Simulation summary

* TaVNb<sub>2</sub>O<sub>10</sub> [Pm]: DFT-HSE06 (remark: doubtful: it includes the strain energy of another functional's geometry) mixing energy relative to TaNbO<sub>5</sub> and VNbO<sub>5</sub> in the P2/m structure 2.725 meV atom⁻¹